Computed values

theta-alumina (100) surface, 5.7 Å film | HSE06@PBE | ionization energy: 8.36 eV
Ag3Al4 (space group I4/mmm), neutral N at an interstitial site, 35-atom cell | GGA-PBEsol | greatest distance moved by any host atom: 0.296 Å
MoNbSe4, free-standing 2D crystal | GFN1-xTB (tight binding) | DOS within ~0.4 eV of EF: 0.600 states/eV per atom
hcp copper, under +2% of biaxial strain in the (0001) plane | r2SCAN meta-GGA | DOS within ~0.4 eV of EF: 0.303 states/eV per atom
CuS2Sc (space group P3m1), neutral Sc-site vacancy, 36-atom cell, from the pure elements | GGA-PBEsol (remark: doubtful: it includes the strain energy of another functional's geometry) | ΔEf: 6.81 eV
Sn2CGe (space group Pmn21), B substituting for C, 1 in 8 | r2SCAN meta-GGA | DOS within ~0.4 eV of EF: 0.069 states/eV per atom
GeSi7Ti4 (space group C2) | GGA-PBE | DOS within ~0.4 eV of EF: 0.368 states/eV per atom
Al2AsP (100) surface (space group Pmn2_1), 7.9 Å film | rSCAN (remark: doubtful: it includes the strain energy of another functional's geometry) | surface formation energy: 0.92 J/m²
FeB-type titanium monosilicide (space group Pnma) | MACE-MPA-0 (machine-learned potential) | atomic volume: 14.7 A^3/atom
HfO3Se5Ta3 (space group Pmm2) | MACE-MPA-0 (machine-learned potential) | largest normal-mode wavenumber at the simulation cell's Brillouin-zone center: 673.8 1/cm
Sc2GeSiO7 (space group Cm) | MACE-MPA-0 (machine-learned potential) | atomic volume: 12.3 A^3/atom
Al3As2InSb2 (space group Pmm2), neutral Al-site vacancy (site 3 of 3), 32-atom cell, from the pure elements | PET-OMat-S (machine-learned potential) | ΔEf: 2.58 eV
As2Ba3O14TeZn3 (space group P321) | GGA-PBE | CBM effective mass: 0.41 m_e
Ca2O6ScV (space group I4/m) | CHGNet 0.3.0 (machine-learned potential) | largest normal-mode wavenumber at the simulation cell's Brillouin-zone center: 807.1 1/cm
hafnium titanate (space group P-42_1m) | GGA-PBE | atomic volume: 11.7 A^3/atom
AgBaF3 (space group Pm-3m) | GGA-PBE | cell parameter a: 4.572 Å | mass per unit volume: 5.250 g/cm^3 | average nearest-neighbor distance: 2.475 Å | average bond length from Ag to its 6 closest atoms: 2.286 Å
Ga2Pt2Y (100) surface (space group I4/mmm), 6.2 Å film | GGA-PBE | average nearest-neighbor distance: 2.624 Å | film thickness t from the outermost nuclear positions: 4.667 Å | smallest interatomic separation: 2.472 Å
CoPtSi2 (space group Pmc2_1) | GGA-PBEsol | lowest zone-centre optic mode frequency (negative when imaginary): 92.99 1/cm
chalcopyrite cadmium tin phosphide | r2SCAN+D3(BJ) | bulk modulus K: 68 GPa
TaTiRu2 (space group Pmma) | GGA-PBE | DOS within ~0.2 eV of EF: 0.663 states/eV per atom
chalcopyrite magnesium silicon nitride (110) surface, 4.9 Å film | PET-MAD-S 1.6 (machine-learned potential) | surface formation energy: 2.21 J/m²
2H-tungsten ditelluride (space group P6_3/mmc), free-standing 2D crystal, 2 layers | B3LYP | calculated Eg (direct): 1.827 eV
ThCr2Si2-type As2BaRh2 (101) surface, 11.5 Å film | GGA-PBEsol | vacuum work function: 4.12 eV
Pt3SSe5 (space group P3m1) | rev-vdW-DF2 | cell parameter a: 3.751 Å | unit-cell edge length c: 14.89 Å
CGeSi4 (010) surface (space group Imm2), 3.6 Å film | GGA-PBE | E_vac − E_CBM: 4.17 eV
2H-SnS2 (space group P-3m1), sheet, 3 layers | HSEsol | ionization energy: 7.27 eV [measured: SnS2 (P-3m1): ionisation energy 6.44 eV (single crystal, 300 K, slight surface contamination, possible band bending, XPS)]
CoCu2 (space group I4/mmm) | MACE-MPA-0 (machine-learned potential) (remark: without LO-TO splitting) | highest-frequency Γ mode without LO–TO splitting: 207 1/cm
Lu2Zn17 (space group R-3m), Cd incorporated on the Zn sublattice (10-fold site), 1 in 34 | GGA-PBEsol | DOS within ~0.4 eV of EF: 0.232 states/eV per atom
HfN4Ti3 (space group Cmmm) | SevenNet-0 (machine-learned potential) | atomic volume: 10.2 A^3/atom
ZrNbCN (space group P4/mmm), under +3.6% of biaxial strain in the (001) plane (on the ordered crystal's own axes) | WC | DOS within ~0.4 eV of EF: 0.375 states/eV per atom
Ga2SeTe (space group P-3m1), free-standing 2D crystal, 1 layer | HSE06 hybrid DFT (remark: doubtful) | ionization energy: 5.51 eV
RuSiW (space group P31m), Ge incorporated on the Si sublattice (3-fold site), 1 in 9 | GGA-PBEsol (remark: doubtful: the average over energy may be far from the value at the Fermi level itself, and can even change the other way) | DOS within ~0.4 eV of EF: 0.844 states/eV per atom